Calculated properties

When a random alloy of Y1.25La0.75O3 in Ia-3 is calculated with r2SCAN, the mixing energy is 23.2 meV/atom, the interaction parameter is 0.248 eV per shared site, the density is 5.41 g/cm³ and the volume above Vegard's law is -0.1 %.